{"formula": "near-interface oxygen vacancy in a-HfO2/a-SiO2", "case": "d_int = 0.3 Å (in a-HfO2, from interface #1)", "xc": "HISS", "remark": "one site in one model; shallow levels aren't counted; a lower structure may be missing", "stable charge with the Fermi level at the VBM of amorphous HfO2 [e]": 2, "stable charge with the Fermi level at the CBM of amorphous HfO2 [e]": 0.00}
{"formula": "an O vacancy near the interface of amorphous HfO2 on amorphous Al2O3", "case": "0.5 Å into the amorphous Al2O3 from interface 2, at a site bonded to 2 Al + 1 Hf", "xc": "TASK", "remark": "one site in one model; shallow levels aren't counted; a nearby site is lower; a lower state of another sort isn't counted; a lower structure may be missing", "stable charge with the Fermi level at the VBM of amorphous HfO2 [e]": 2, "stable charge with the Fermi level at the CBM of amorphous HfO2 [e]": -2}